{"compound": "MgWMoN4H2", "space_group": "P3m1", "method": "r2SCAN+rVV10", "crystallographic density D_x [g cm⁻³]": 7.67, "energy above the lowest-energy combination of other phases [meV atom⁻¹]": 1, "crystal binding energy relative to isolated atoms [eV/atom]": 5.28}
{"compound": "ZrS2", "space_group": "Fd-3m, cubic", "measured": "ZrS2 (P-3m1): cohesive energy = 5.98 eV per atom (heats of formation); ZrS2 (phase not stated): density = 3.87 g/cm³ (hexagonal)", "method": "r2SCAN+rVV10", "crystallographic density D_x [g cm⁻³]": 3.68, "energy above the lowest-energy combination of other phases [meV atom⁻¹]": 10, "crystal binding energy relative to isolated atoms [eV/atom]": 5.83}
{"compound": "AgBa3TeO6F", "space_group": "P21/m, monoclinic", "method": "DFT (r2SCAN)", "crystallographic density D_x [g cm⁻³]": 6.34, "energy above the lowest-energy combination of other phases [meV atom⁻¹]": 31, "crystal binding energy relative to isolated atoms [eV/atom]": 4.74}
{"compound": "PbCd3Hf4N2", "space_group": "P-3m1, trigonal", "method": "DFT (LDA)", "crystallographic density D_x [g cm⁻³]": 12.55, "energy above the lowest-energy combination of other phases [meV atom⁻¹]": 6, "total DOS at the Fermi energy [per eV per atom]": 0.34}